## Ta₄N₃ (No. 139), Fe incorporated on the Ta sublattice (FeTa), defect rock-salt structure with ordered vacancies, lowest of the crystallographically distinct sites
RPBE on r2SCAN geometries results
remark: not checked against measurements
Fe impurity formation energy, referenced to bulk Fe and bulk Ta: 1.34 eV

## NiSi (No. 62), Hf incorporated on the Ni sublattice (HfNi), Δμi ≤ 0 and vacancy E_f ≥ 0 as the only bounds on the rich limits, no limits from other compounds
RPBE on r2SCAN geometries results
remark: not checked against measurements
Hf impurity formation energy in the Ni-rich limit, referenced to bulk Hf: 2.08 eV
Hf impurity formation energy in the Si-rich limit, referenced to bulk Hf: 1.15 eV

## TaTiN₂ (No. 141), Be at an interstitial site (Beᵢ), ordered alloy
RPBE on r2SCAN geometries results
remark: not checked against measurements
E_sol(Be) vs. bulk Be: 3.66 eV

## TiC (No. 225), Sb at an interstitial site (Sbᵢ)
optB86b-vdW on r2SCAN geometries results
remark: not checked against measurements; it pushes an atom of C off its site
E_sol(Sb) vs. bulk Sb: 9.27 eV

## interstitial Ni atom in organosilicate glass (SiCOH) with one methyl per three Si atoms, q = +1, midgap Fermi level, mean over the most stable site in each supercell
HSE06 on r2SCAN geometries results
remark: not checked against measurements; the glass is a bond-switching model
formation energy with μ_Ni set to the energy of an isolated Ni atom: -1.86 eV

## gold interstitial in hydrogenated SiCN glass, 39 at.% hydrogen, q = -1, midgap Fermi level, mean over the most stable site in each supercell
PBEsol on r2SCAN geometries results
remark: not checked against measurements; the glass is a bond-switching model
E_sol vs. bulk Au: 1.22 eV
formation energy with μ_Au set to the energy of an isolated Au atom: -2.51 eV

## Mo₂C (No. 60), Si at an interstitial site (Siᵢ)
optB86b-vdW on r2SCAN geometries results
remark: not checked against measurements
E_sol(Si) vs. bulk Si: 3.51 eV

## yttrium interstitial in hydrogenated SiCN glass, 21 at.% hydrogen, q = +2, midgap Fermi level, mean over the most stable site in each supercell
r2SCAN+rVV10 on r2SCAN geometries results
remark: not checked against measurements; the glass is a bond-switching model; the guest binds to a flaw of the glass in some cells; the glass settled further in some cells; charge or spin leaves the guest in some cells
E_sol vs. bulk Y: -1.65 eV
formation energy with μ_Y set to the energy of an isolated Y atom: -5.99 eV